First-principles data

Formula & Case & Method & Remark & Result \\
\hline
amorphous SiO$_{2}$ with an OH coverage of 4.1 nm⁻² & etch step (*O)2SiF(OH) + HF(g) + HF(g) → (*O)SiF2(OH) + *OH + HF(g) (HF breaking the Si-O back bond, with a second HF as the proton's relay), bonded neighbors of one Si in the initial state: F (1.59 Å), O (1.59 Å), O (1.61 Å), O (1.63 Å), lateral cell area 1.45 nm² & ωB97M-V//r2SCAN+rVV10 with a CCSD(T) cluster correction & r2SCAN+rVV10 missed its lab check on barriers; one patch of a glass that a learned potential made; one site of one small amorphous model; the reference surface relaxed to a lower form; the surface is metastable, as it has a lower form & intrinsic activation energy (relative to the adsorbed reactant) 1.08 eV; TS energy relative to separated reactants 0.02 eV; reverse activation energy from the adsorbed products 0.93 eV \\
Si(001)-2×1:H (otherwise fully H-covered) at −3.0% in-plane strain & reaction Cl* + H* → HCl(g) (recombinative desorption) with one atom from each of two neighbouring top atoms that aren't dimerised (SiH-Cl and SiH-H), 2.22 nm² supercell & ωB97M-V//r2SCAN+rVV10 & r2SCAN+rVV10 missed its lab check on barriers; a lower path may exist & activation energy barrier (E$_{a}$) 2.28 eV; reverse activation energy from the adsorbed products 1.50 eV \\